Calculated properties

With LAK on r2SCAN geometries, we obtain for an In atom (bonded to 5 O; 3.42 Å from the defect) at an O vacancy holding one H (charge -1; as H on metal; the missing O was bonded to 1 In, 1 Ga and 1 Zn; nearest metals In at 1.9 Å, Ga at 2.1 Å, Zn at 2.1 Å, Ga at 2.8 Å and Ga at 3.2 Å) in am-InGaZnO$_4$ (remark: such values missed their lab check, which had only other elements; a learned potential made the glass; it may ionize in a larger cell; metals trap two of the electrons, and in HSE06 such forms are almost never as stable as charge +1; the sign means little, as η is near 1) a ¹¹⁵In quadrupolar coupling constant C_Q of 114 MHz.